With binary-encounter-Bethe (BEB) theory on Hartree-Fock orbitals with an ωB97M-V threshold, we obtain for gaseous ZnMe(nPr) (name: methyl(propyl)zinc) (remark: not checked against measurements) a total electron-impact ionization cross section at 10 eV of 0.180 Å², a total electron-impact ionization cross section at 12 eV of 0.590 Å², a total electron-impact ionization cross section at 15 eV of 1.93 Å², a total electron-impact ionization cross section at 20 eV of 5.05 Å², a total electron-impact ionization cross section at 30 eV of 9.55 Å² and a total electron-impact ionization cross section at 50 eV of 13.3 Å².